BeB2O4 in Pc (element: Be, temperature: 1200, vacancies: 2) was studied in PET-MAD, by classical dynamics (remark: an upper limit), where its log10 of Be's tracer diffusion coefficient (or its upper limit) at 1200 K with 2% of its sites empty, in dynamics under a universal potential equals -7.37 cm²/s.